With r2SCAN, we obtain for HgCu2Cs3F9 (P-3m1) a site moments (Cu) of 0.76 μB.

With r2SCAN+U shifted to the HSE06 gap, we obtain for W2BaO6 (C2/m) a calculated onset above band gap of 0.17 eV, an onset of direct absorption at 10 per μm of 2.84 eV, a direct absorption at 589 nm of 2.6 per μm and an efficiency of an ideal solar cell 0.5 μm thick by direct absorption of 20.3 %.

With r2SCAN, we obtain for IrCeH3 (Cmcm) a states at Fermi level with spin-orbit coupling of 0.22 per eV per atom.

With r2SCAN, we obtain for In2Ti5Sc (Amm2) a volume of 19 Å³ per atom.

With r2SCAN+rVV10, we obtain for HfCuKTe2S (Cmcm) an electrons per atom (filled shells, K 3p) of 6.0, a band centre from the valence band top (filled shells, K 3p) of -14.65 eV, an electrons per atom (filled shells, Cu 3d) of 9.7, a band centre from the valence band top (filled shells, Cu 3d) of -2.77 eV, an electrons per atom (filled shells, Hf 5d) of 2.8 and an electrons per atom (filled shells, Te 5s) of 1.8.

With r2SCAN+U, we obtain for ScCoCa2O6 (P21/c) a distance to the next valence band of its spin of 0.00 eV.

With r2SCAN, we obtain for Zn2Cu3Ca4P5 (P63/mmc) an electron mass (in the ab plane) of 0.69 m_e and an electron mass (along c) of 1.8 m_e.

With r2SCAN, we obtain for Al2Eu3P4 (C2/c) a states at the Fermi level per eV per atom of its element (Eu 5d) of 0.048, a states at the Fermi level per eV per atom of its element (Eu 4f) of 0.13, a states at the Fermi level per eV per atom of its element (Al 3p) of 0.008 and a states at the Fermi level per eV per atom of its element (P 3p) of 0.012.

With HSE06, we obtain for Ba3Te4O11 (P-1) a calculated least direct gap of 4.48 eV, a calculated band gap with spin-orbit coupling of 4.43 eV and a calculated least direct gap with spin-orbit coupling of 4.46 eV.

Calculations on Np3Sr2BaN8 (R3m) with r2SCAN yield an electrons per atom (filled shells, N 2p) of 3.9 and a band centre from the valence band top (filled shells, N 2p) of -1.98 eV.

With r2SCAN+rVV10, we obtain for C4H8CdO6 (P21/c) an electrons per atom (filled shells, O 2p) of 4.9 and a band centre from the valence band top (filled shells, O 2p) of -3.13 eV.

With r2SCAN+U+rVV10, we obtain for ilesite (MnSO4·4H2O) an electron mass (at 3° from c) of 0.50 m_e and an electron mass (across that direction) of 0.51 m_e.

Calculations on Y4Ga2O9 (Pbcn) with r2SCAN yield a volume of 14 Å³ per atom.

With r2SCAN+rVV10, we obtain for MnSeAt (Pmmn) a states at Fermi level with spin-orbit coupling of 0.58 per eV per atom.

Calculations on Ti3Ge (Pm-3m) with r2SCAN yield an interband ε2 (0.5 eV) of 81, an interband ε2 (0.75 eV) of 69, an interband ε2 (1 eV) of 52, an interband ε2 (1.25 eV) of 41, an interband ε2 (1.5 eV) of 19 and an interband ε2 (2 eV) of 17.

With r2SCAN shifted to the HSE06 gap + spin-orbit coupling, we obtain for AuPF6 (Fm-3m) a refractive index at long wavelengths of 1.40, an electronic permittivity of 1.96, a refractive index at 589 nm of 1.41, a Abbe number of 46, an onset of direct absorption at 1 per μm of 3.70 eV and a calculated onset above band gap of 0.69 eV.

With r2SCAN+rVV10, we obtain for NaTl3Pa2S6 (C2/m) a plasma frequency of 0.77 eV, a rms Fermi velocity of 1.19 ×10⁵ m/s, a resistivity times mean free path of 157 ×10⁻¹⁶ Ω m², a lowest plasma frequency of 0.03 eV, a highest plasma frequency of 1.31 eV and a resistivity times mean free path along best axis of 59.9 ×10⁻¹⁶ Ω m².

With r2SCAN, we obtain for IrWTa2 (P4/mmm) a shear modulus of 112 GPa, a Young's modulus of 295 GPa, a Poisson ratio of 0.32, a density of 18.7 g/cm³, a hydrostatic bulk modulus of 277 GPa and a universal anisotropy index of 0.13.

With r2SCAN + spin-orbit coupling, we obtain for Al2AuCuO4 (P-6m2) a valence spin splitting of 0.00 meV and a conduction spin splitting of 0.00 meV.

Calculations on CrZn2CsBr8 (R-3) with HSE06 yield a calculated least direct gap of 2.43 eV.

With r2SCAN, we obtain for Sr2Ag4AlSn3 (P-4m2) a nearest neighbours (Ag–Sn) of 2.73 Å, a nearest neighbours (Ag–Al) of 2.75 Å and a nearest neighbours (Sr–Sn) of 3.48 Å.

Calculations on IrAgS2 (P21/m) with r2SCAN yield a hole mass (at 2° from the normal to the ab plane) of 0.53 m_e, a hole mass (along b) of 0.98 m_e and a hole mass (at 2° from a) of 1.1 m_e.

With r2SCAN, we obtain for BiPd4BaAs2 (P4/mmm) a resistivity times mean free path along worst axis of 100 ×10⁻¹⁶ Ω m².

Calculations on Zn3BeTe4 (P-43m) with r2SCAN+rVV10 yield a calculated least direct gap with spin-orbit coupling of 2.05 eV.

With r2SCAN, we obtain for ZnPt2Y3 (P4/mmm) (remark: metallic, and in good metals electrons carry most of the heat) a bulk over shear modulus of 2.44, a longitudinal sound speed of 4.00 km/s, a transverse sound speed of 2.06 km/s, a mean sound speed of 2.31 km/s, a Debye temperature of 247 K and a minimum lattice thermal conductivity of 0.58 W/(m K).

Calculations on MnMo2WB4 (Amm2) with r2SCAN yield a magnetic moment of 0.3 μB per atom.

Calculations on ZrHfCTe (P63mc) with r2SCAN yield a states at the Fermi level per eV per atom of its element (Hf 5d) of 0.29, a states at the Fermi level per eV per atom of its element (Zr 4d) of 0.36, a states at the Fermi level per eV per atom of its element (C 2p) of 0.039, a states at the Fermi level per eV per atom of its element (Te 5s) of 0.006 and a states at the Fermi level per eV per atom of its element (Te 5p) of 0.044.

Calculations on Cu3Zn3Ga (Cmmm) with r2SCAN yield a mean Bader basin volume (Cu) of 12.9 Å³, a mean Bader basin volume (Zn) of 13.7 Å³ and a mean Bader basin volume (Ga) of 15.1 Å³.

With r2SCAN, we obtain for AgTl2F6 (P42/mnm) a mean Bader charge (Tl) of 1.68 e, a mean Bader charge (Ag) of 0.84 e and a mean Bader charge (F) of -0.70 e.

Calculations on Ga4Fe3 (C2/m) with r2SCAN yield a formation energy of -0.1 eV per atom.

With r2SCAN, we obtain for Ni6La3P5 (Pmmn) a band centre from the Fermi level (filled shells, P 3p) of -4.04 eV.

With r2SCAN+U, we obtain for CaCu3Ga2Nb2O12 (Pn-3) a field gradient Vzz (Ca) of 0.00 ×10²¹ V/m², a field gradient Vzz (Cu) of -11.1 ×10²¹ V/m², a field gradient's asymmetry (Cu) of 0.17, a quadrupole coupling size (Cu) of 59.0 MHz, a highest NQR line (Cu) of 29.6 MHz and a field gradient Vzz (Ga) of -0.49 ×10²¹ V/m².